We ran GFN1-xTB (tight binding) on CSi$_3$ [No. 146] and found that its mean atomic volume is 16 A^3/atom.
When Gd$_2$Mo$_2$O$_7$ [No. 227] is calculated with PET-OMat-S (machine-learned potential), the mean atomic volume is 13 A^3/atom.